First-principles data

Calculations on gaseous IrH(PF3)4 (name: hydridotetrakis(trifluorophosphine)iridium) with ωB97M-V//ωB97X-D3(BJ) yield an Ir 5d AO contribution to the ionized MO (vertical ionization) of 42 %, a P 3p AO contribution to the ionized MO (vertical ionization) of 23 %, a P 3s AO contribution to the ionized MO (vertical ionization) of 14 %, a F 2p AO contribution to the ionized MO (vertical ionization) of 12 %, a fraction of the orbital vacated by vertical ionization not spanned by the occupied free-atom shells of 7 % and a root-mean-square radius of the orbital emptied on vertical ionisation of 1.9 angstrom.